DFT results

Calculations on a Ga atom (bonded to 5 O at 1.81 to 2.05 Å) in amorphous InGaZnO4 (quenched, defect-free, sample ID 3) with r²SCAN (remark: such values missed their lab check; a learned potential made the glass) yield a ⁷¹Ga NMR quadrupolar coupling parameter C_Q of 17.8 MHz and an electric field gradient asymmetry parameter of 0.40.